formula, symmetry, system, measured, functional, result
rock-salt GaN, Fm-3m, -, GaN (P63mc): band gap 3.39 eV (bulk), DSH, calculated bandgap energy 2.24 eV
MnIr2, Cmmm, +1.2% uniaxial deformation along [010], -, PBEsol, net spin moment 0.71 Bohr magnetons per atom
Li2KInCl6, R-3, -, -, r²SCAN, crystallographic density D_x 2.378 g/cm³; average nearest-neighbor distance ⟨d_NN⟩ 2.586 Å; lattice parameter a 6.415 Å; c lattice constant 22.36 Å; mean distance d_avg of the 6 nearest atoms from the K site 3.163 Å
Na2LaTlI6, R3, at 1 GPa, -, PET-OMAD-S (machine-learned potential), cell volume per atom 38.7 A^3/atom